Computed values

[r2SCAN on HSE06 geometries] rutile GeO2 (P42/mnm), Ag on Ge's site, charge 0, spin 1/2, about D2h symmetry, nucleus: O with 3 Ge at 1.86 to 1.89 Å, 4.38 Å from the atom with the most spin, mean of 2 alike: quadrupole coupling eQVzz/h of ¹⁷O = 7.72 MHz, net spin on the atom (in its Voronoi cell) = 0.024 electrons
[r2SCAN+rVV10] uncovered hexagonal La2O3(0001), band of the antisymmetric Si-C stretch of CH3 bonded to Si (mixed with the rock of CH3 bonded to Si; 2 modes per cell) at the reacting site after the step SiMe3(NMe2) → SiMe3* + NMe2*, cell area 1.2 nm² (remark: such values missed their lab check in r2SCAN+rVV10; the product may have lower forms): harmonic wavenumber of the band's lowest mode = 674 cm-1, harmonic wavenumber of the band's highest mode = 682 cm-1
[r2SCAN with half a core hole] amorphous oxide of In and Ga in the atomic ratio 1:2, O atom (of a hydroxyl; neighbours In at 2.22 Å (which has 6 O), In at 2.24 Å (7 O), In at 2.35 Å (6 O); H at 0.984 Å; 0.98 Å from the defect) at interstitial H (charge +1; as a hydroxyl; nearest metals Ga at 2.4 Å, In at 2.6 Å, In at 2.7 Å, In at 2.9 Å and Ga at 3.1 Å) (remark: such values missed their lab check; a learned potential made the glass): shift of the onset of the O K-edge absorption (relative to the same atom without the defect) = 1.68 eV, shift of the centroid of the O K-edge absorption (relative to the same atom without the defect) = 1.37 eV
[DD-PBE0 on HSE06 geometries] HfZrO4 (Pc, monoclinic), complex formed by silicon replacing hafnium and tantalum replacing hafnium, polar orthorhombic phase, Hf and Zr in alternate (001) planes, charge 0, spin 1/2, about C1 symmetry, nucleus: O with 2 Zr at 2.08 to 2.13 Å and 1 Ta at 2.14 Å, 2.14 Å from the atom with the most spin (remark: this charge is never the stable one): isotropic ¹⁷O hyperfine coupling a = 1.19 MHz, axial ¹⁷O hyperfine coupling b (A∥ = a + 2b) = -4.31 MHz, quadrupole coupling eQVzz/h of ¹⁷O = 0.97 MHz, net spin on the atom (in its Voronoi cell) = 0.041 electrons
[r2SCAN+rVV10] substitutional La_Hf defect at the (010) 180° domain wall of Pca2_1 Hf0.5Zr0.5O2, tetragonal pattern maintained, polar layers aligned, layer-by-layer cation ordering along c, -1% biaxial strain orthogonal to the polar axis, defect charge q = -1, located at (0, 0, 0) of the non-polar parent cell, one defect per 53 Å² of wall: shortest bond of La (at its best place at the wall) = 2.29 Å, Bader charge of La (at its best place at the wall) = 2.13 e, shortest bond of La (in its preferred domain) = 2.22 Å, Bader charge of La (in its preferred domain) = 2.14 e
[r2SCAN ΔSCF on r2SCAN+rVV10 geometries] amorphous SiO2 surface with OH at an areal density of 4.1 nm⁻², C atom (in a molecule with no bond to the surface; bonded to 3 H and C; one of 3 alike) of intact adsorbed tBuOH, areal coverage of 0.69 per square nanometer (remark: not checked against measurements; one small patch, and a learned potential made the glass; the surface is metastable, as it has a lower form): core-level C 1s binding-energy shift (relative to C bonded to 3 H and C in gaseous tBuOH) = -0.06 eV, initial-state part of the C 1s shift (relative to C bonded to 3 H and C in gaseous tBuOH) = 0.52 eV, final-state (screening) part of the C 1s shift (relative to C bonded to 3 H and C in gaseous tBuOH) = -0.58 eV
[r2SCAN+rVV10] one Si atom on free-standing graphene with a trivacancy (remark: r2SCAN+rVV10 missed the one such barrier measured; bonds of the sheet break open; the top is no saddle, but the path's highest minimum; only between two bound sites, not for getting free; leaving the opening costs more): barrier to pass through the sheet from where it lands = 0.00 eV
[r2SCAN+rVV10] free-standing (101) slab of polar orthorhombic (Pca21) ZrO2 with 8 cation layers, polar c axis, 3 NH substituting for O per face in a 37 Å² surface cell (remark: not checked against measurements; it may have no barrier to the lower form; sensitive to the arrangement of H; only metastable; the k-mesh can miss a band edge): ionisation energy (polarization's positive face) = 3.94 eV, ionisation energy (polarization's negative face) = 5.48 eV, electron affinity (polarization's positive face) = 1.21 eV, electron affinity (polarization's negative face) = 2.75 eV, calculated band gap (counting any surface states) = 2.73 eV
[r2SCAN] amorphous oxide of Ga and Zn in the atomic ratio 2:1, Zn atom (bonded to 4 O; to 5 O without the defect; 2.45 Å from the defect) at an O vacancy with one H 2.5 Å away (charge -1; as H on metal; the missing O was bonded to 2 Ga and 2 Zn; the metals nearest to the vacant site are Zn at 1.6 Å, Ga at 2.1 Å, Ga at 2.2 Å, Zn at 2.4 Å and Ga at 3.6 Å) (remark: such values missed their lab check; a learned potential made the glass; metals trap two of the electrons): quadrupole coupling C_Q of ⁶⁷Zn = -24.2 MHz, field-gradient asymmetry η = 0.36
[r2SCAN+rVV10] antipolar orthorhombic (Pbca) HfO2 co-doped with 9.38 cat.% Y and 9.38 cat.% V, unstressed, disorder represented by a single Hf26Y3V3O64 quasirandom cell: mean Bader charge of Y = 2.25 e, mean Bader charge of Hf = 2.73 e, mean Bader charge of V = 2.35 e, mean Bader charge of O = -1.32 e
[r2SCAN+rVV10//rev-vdW-DF2] the reaction CHCHCH* → CHCHC* + H* on Rh(100) (remark: the same calculation in rev-vdW-DF2 missed its lab check): activation barrier from the adsorbed reactant = 0.82 eV
[PBE0-D3(BJ)/SMD//B3LYP-D4 with 12 explicit outer waters] the aqueous equilibrium [Ce(C2H6O7P2)(H2O)6]⁺ ⇌ [Ce(C2H5O7P2)(H2O)6] + H⁺, ligand, in any protonation state: 1-hydroxyethane-1,1-diphosphonate (remark: the same calculation in ωB97M-V/SMD missed its lab check; the method's mean absolute error on like measurements is 2.2 log units): pKa at 25 °C = 3.4
[DD-PBE0] O vacancy holding two H in amorphous In-Ga oxide (In:Ga = 1:1), site mean (remark: a learned potential made the glass; not checked against measurements): lowest single-hop barrier (charge 0, H moves among the metals) = 1.05 eV
[ωB97M-V//ωB97X-D3(BJ)] the gas-phase abstraction Ga(CH3)3 + CF3 → Ga(CH2)(CH3)2 + CHF3: reaction enthalpy at 298 K = -30.0 kJ/mol, Gibbs energy of reaction at 100 °C and 1 bar = -31.1 kJ/mol, Gibbs energy of reaction at 200 °C and 1 bar = -31.9 kJ/mol, Gibbs energy of reaction at 300 °C and 1 bar = -32.7 kJ/mol, Gibbs energy of reaction at 400 °C and 1 bar = -33.6 kJ/mol
[HSE06] rutile TiO2, iridium replacing titanium, charge +3, spin 1, about D2h symmetry, nucleus: O with 1 Ir at 1.88 Å and 2 Ti at 2.09 Å, 1.88 Å from the atom with the most spin, mean of 4 alike (remark: the ground state is unsure): principal ¹⁷O hyperfine value (smallest in size) = 12.7 MHz, principal ¹⁷O hyperfine value (middle in size) = -13.2 MHz, principal ¹⁷O hyperfine value (largest in size) = -33.3 MHz, core-polarization part of the isotropic ¹⁷O hyperfine coupling = 19.4 MHz
[optB86b-vdW] monolayer PtSSe on monolayer ZrS2, S-Pt-Se from the bottom, in AbC BcA stacking, stacking order: bottom → top, anions: uppercase, in-plane lattices: strained to match (remark: not checked against measurements): electrostatic potential step (vacuum above minus below) = 711.0 mV, interlayer shear mode of rigid layers = 13.7 cm-1, interlayer breathing mode of rigid layers = 33.7 cm-1